{"compound": "PF3 adsorbate on NiAl(100), Al-terminated", "method": "RPBE//rev-vdW-DF2", "remark": "the same calculation in rev-vdW-DF2 missed its lab check on binding energies", "harmonic free energy of adsorption at 10 Pa (200 °C) [eV]": -0.41, "harmonic free energy of adsorption at 10 Pa (300 °C) [eV]": -0.17, "harmonic free energy of adsorption at 10 Pa (400 °C) [eV]": 0.07}
{"compound": "CH3CHCH2 adsorbed on the Si/Ti-terminated Ti5Si3(0001) surface", "method": "rev-vdW-DF2", "remark": "this method missed its lab check on binding energies; the program warned about an electronic state", "harmonic free energy of adsorption at 10 Pa (200 °C) [eV]": -0.58, "harmonic free energy of adsorption at 10 Pa (300 °C) [eV]": -0.31, "harmonic free energy of adsorption at 10 Pa (400 °C) [eV]": -0.04}